DFT results

GGA-PBEsol gives a substitutional Ag impurity at the In site (Ag$_\text{In}$) in tetragonal Hf-Nb-In compound Hf$_{2}$Nb$_{2}$In [I4/mmm, No. 139] (1 in 5) a substitution energy E$_{sub}$ of 0.4 eV.
GGA-PBEsol predicts that RuIr [P-6m2] has a mean density of states in a window of roughly ±0.4 eV centred on E$_{F}$ of 0.899 states/eV per atom.
OFR2 predicts that a substitutional Sc impurity at the Al site (Sc$_\text{Al}$) in gamma-titanium aluminide (1 in 16) has a mean density of states in a window of roughly ±0.4 eV centred on E$_{F}$ of 0.926 states/eV per atom.
r²SCAN gives a substitutional Nb impurity at the Ti site (Nb$_\text{Ti}$) in monoclinic scandium titanium tantalum nitride (Sc$_{3}$Ti$_{2}$TaN$_{6}$) [C2/m, No. 12] (1 in 6) a substitution energy E$_{sub}$ of 1.4 eV.
N12 predicts that PbSnSTe [C2/m] (remark: doubtful: the cell's symmetry or starting geometry may have kept it from a lower structure) has a mean atomic volume of 29 Å^3/atom.
mBEEF predicts that monoclinic Sr$_{2}$GeNAs [P2$_{1}$/m, No. 11] has a hole effective mass (harmonic mean over directions) of 0.545 mₑ.
r2SCAN+SOC gives cubic Sc$_{3}$SiC [Pm-3m, No. 221] a mean density of states in a window of roughly ±0.4 eV centred on E$_{F}$ of 0.423 states/eV per atom.
r2SCAN+rVV10 predicts that a substitutional Zr impurity at the Sc site (Zr$_\text{Sc}$) (site 2 of 2) in hexagonal La-Y-Sc compound LaYSc$_{6}$ [P-6m2, No. 187] (8.33% Zr) has a mean density of states in a window of roughly ±0.4 eV centred on E$_{F}$ of 1.546 states/eV per atom.
r²SCAN predicts that neutral antisite Ga on the In sublattice (Ga$_\text{In}$) (site 1 of 4) in monoclinic ordered In$_{0.8}$Ga$_{0.2}$As [Cm, No. 8] (30-atom cell, from the pure elements) has a ΔE$_{f}$ of -0.1 eV.
GGA-PBEsol gives a substitutional Zn impurity at the Pt site (Zn$_\text{Pt}$) in monoclinic ruthenium platinum palladium silicide (Ru$_{3}$PtPd$_{2}$Si$_{3}$) [Pm, No. 6] (1 in 4) a mean density of states in a window of roughly ±0.4 eV centred on E$_{F}$ of 0.705 states/eV per atom.
SOGGA gives monoclinic copper hafnium sulfide (Cu$_{2}$HfS$_{3}$) [C2/m, No. 12] an effective mass of electrons of 0.84 mₑ.
HSE06 predicts that a substitutional Cd impurity at the Mg site (Cd$_\text{Mg}$) (next to 1 Mg, 3 Ru and 12 Zn) in trigonal Mg-Ru-Zn compound Mg$_{3}$RuZn$_{8}$ [P3m1, No. 156] (1 in 9) has a mean density of states in a window of roughly ±0.4 eV centred on E$_{F}$ of 0.204 states/eV per atom.
SCAN+rVV10 gives a substitutional Sb impurity at the As site (Sb$_\text{As}$) in orthorhombic In$_{3}$AsSSe$_{2}$ [Pmn2$_{1}$, No. 31] (1 in 4) (remark: doubtful: it includes the strain energy of another functional's geometry) a substitution energy E$_{sub}$ of 0.6 eV.
HSE06 predicts that Pb substituting for Mo in Ta3Mo2 [I4/mmm] (1 in 10) has a substitution energy E$_{sub}$ of 1.0 eV.
HSE03 gives the (100) surface of LaBiO2Te [I4mm] (6.1 Å film) a VBM depth below vacuum of 4.7 eV.
r²SCAN predicts that tetragonal vanadium nickel antimonide (VNi$_{12}$Sb$_{3}$) [P4/mmm, No. 123] has a mean density of states in a window of roughly ±0.4 eV centred on E$_{F}$ of 0.823 states/eV per atom.